Calculated properties

| compound | symmetry | case | method | remark | result |
|---|---|---|---|---|---|
| Ti-N scission by HF2⁻ at an oxidized Ti nitride surface (aqueous, cluster model Ti(OH)3-NHTi(OH)3) | - | with 3 extra explicit water molecules and 1 M etchant, route where the new group first attaches to the metal | ωB97M-V/C-PCM//B3LYP-D4 | this method missed its lab check; the metal has fewer neighbors than in many solids, so may react far more easily than its film; the metal may hold too few waters; ωB97M-V's barriers on metals are below measured ones; forms with a further bridge, which can be much lower, were left out | Gibbs free energy barrier at 25 °C (largest rise from the reactants or any preceding minimum) 27.2 kJ mol⁻¹; log10 of the Eyring rate constant per bond (s⁻¹) at 25 °C and 1 M etchant 8.0 |
| a-In–Ga–Zn–O with cation ratio In:Ga:Zn = 2:1:1 | - | O atom (neighbours Zn at 1.93 Å (which has 4 O), In at 2.09 Å (4 O), In at 2.29 Å (5 O), Zn at 2.42 Å (5 O); 2.71 Å from the defect) at an O vacancy (charge +2; the missing O was bonded to 2 In and 1 Ga; nearest metals In at 2.2 Å, Ga at 2.7 Å, Zn at 2.7 Å, In at 2.7 Å and Zn at 3.0 Å) | LAK on r2SCAN geometries | such values missed their lab check; a learned potential made the glass | C_Q (e²qQ/h) of ¹⁷O -5.17 MHz; EFG tensor asymmetry 0.78 |
| a-Al2O3 with an OH site density of 7.2 sites/nm² | - | SiCl4 adsorbed, 10 Pa gas pressure, 1.11 nm² cell | transition-state theory on rev-vdW-DF2//r2SCAN+rVV10 | not checked against measurements; includes a surface proton's move; one patch of a glass that a learned potential made; the slab has a lower form | log10 of the equilibrium fractional coverage of the molecular (non-dissociated) precursor state at 250 °C, ignoring its reactions -7.5 |
| the gas-phase dissociation Ti(NCO)(OMe)3⁺ → Ti(OMe)3⁺ + NCO | - | - | ωB97M-V//ωB97X-D3(BJ) | not checked against measurements | dissociation energy (T = 0 K) 1.63 eV |
| aqueous oxidation of the Ge-Ge bond of GeH(SiH3)2-GeH3 (a cluster model of SiGe) by peracetic acid | - | single-step oxidation in 1 M etchant, 3 extra water molecules treated explicitly | ωB97M-V/SMD//B3LYP-D4 | this method missed its lab check; the change with temperature is unreliable; B3LYP-D4 and ωB97M-V disagree, so the saddle may be misplaced; probably too high, as this functional overestimates saddles with a long O-O bond; ωB97M-V's barriers for Ge and SiGe are far above those from measured etch rates | Gibbs free energy barrier at 80 °C (largest rise from the reactants or any preceding minimum) 165.1 kJ mol⁻¹; log10 of the Eyring rate constant per bond (s⁻¹) at 80 °C and 1 M etchant -11.6 |
| B/La co-substituted wurtzite AlN with cation-site fractions of 12.5% B and 12.5% La | - | fully relaxed, single Al36B6La6N48 SQS | DFT-LDA | the same calculation in r2SCAN+rVV10 missed its lab check | square of the thickness-mode electromechanical coupling factor kt 8.3 % |
| an isolated pair of neutral K and Ru atoms | - | lowest electronic state found, head-on collision, by centre-of-mass energy | scalar-relativistic MP2 | not checked against measurements | classical turning point at 10 eV 1.520 Å; classical turning point at 30 eV 1.295 Å; classical turning point at 100 eV 1.026 Å; classical turning point at 300 eV 0.803 Å; classical turning point at 1000 eV 0.571 Å; classical turning point at 3000 eV 0.3906 Å |
| Σ5 (210)[001] symmetric tilt grain boundary in bcc Nb | - | - | DFT (PBEsol) | the same calculation in r2SCAN missed its lab check | γGB 1.290 J/m² |
| amorphous-phase In2O3 | - | In atom (neighbours O at 2.10, 2.15, 2.20, 2.21, 2.22 and 2.23 Å; nearest metal In at 3.20 Å; 2.76 Å from the defect) at interstitial H (charge +1; as a hydroxyl; nearest metals In at 2.5 Å, In at 2.5 Å, In at 2.6 Å, In at 2.7 Å and In at 2.8 Å) | r2SCAN meta-GGA | such values missed their lab check, which had only other elements; a learned potential made the glass | ¹¹⁵In nuclear quadrupole coupling constant (C_Q) -123 MHz; EFG tensor asymmetry 0.45 |
| bare (110)-oriented molybdenum surface | - | F atom (bonded to C; F-C 1.34 Å; one of 3 alike) of intact adsorbed hexafluoroacetylacetone (enol), 0.89 nm⁻² coverage | RPBE ΔSCF on r2SCAN+rVV10 geometries | its lab check passed, but had no case like this | F 1s BE (vs. EF, one-point calibration to experiment) 687.60 eV |
| gas-phase reaction ZnHBr → ZnBr + H | - | - | a collision-limit estimate on CCSD(T)//PBE0-D3(BJ) | not checked against measurements | log10 of the upper-bound first-order rate constant (s⁻¹) in the high-pressure limit at 200 °C -20.7; log10 of the upper-bound first-order rate constant (s⁻¹) in the high-pressure limit at 300 °C -14.2; log10 of the upper-bound first-order rate constant (s⁻¹) in the high-pressure limit at 400 °C -9.6 |
| *SiH2F → *SiH2 + *F over Rh(211) | - | - | r2SCAN+rVV10//rev-vdW-DF2 | not checked against measurements; a bond is so stretched that an adsorbate may be little more than its pieces; the slab's lower magnetic state isn't used | reaction energy with each species adsorbed separately 0.42 eV |
| bromine–rhodium neutral-atom pair in isolation | - | spin-polarized (unrestricted), lowest state found | scalar-relativistic LDA | the basis may hold a barely bound electron too tightly; unlike r2SCAN's | twice the total spin projection (2S_z) at 0.35 Å 2; twice the total spin projection (2S_z) at 0.4 Å 0.00 |
| BaCu2As2 | No. 139 | at the r2SCAN equilibrium geometry | LAK | - | Fermi velocity averaged over the Fermi surface 5.72 ×10⁵ m/s |
| Al (aluminum) | No. 225 | substitutional Hf on the Al site at the (111) intrinsic stacking fault | r2SCAN (VASP) | - | Bader charge of Hf at the site nearest the fault plane 0.7 e; d_min(Hf–Al) at the site closest to the fault plane 2.841 Å; off-center displacement of Hf at the site closest to the fault plane 0.09 Å; net atomic charge of Hf from Bader analysis, far from the fault 0.6 e; shortest Hf–Al bond length far from the fault 2.855 Å; Hf off-site displacement (far from the fault plane) 0.00 Å |
| atomic oxygen (one atom) on a freestanding monolayer h-BN nanosheet with a single B-site vacancy | - | - | RPBE-D3(0) on r2SCAN+rVV10 geometries | r2SCAN+rVV10 missed the one such barrier measured; a lower path may be missing; only between two bound sites, not for getting free; leaving the opening costs more; partly strain, at r2SCAN+rVV10's lattice constant | Ea for sheet penetration from the landing site 0.52 eV |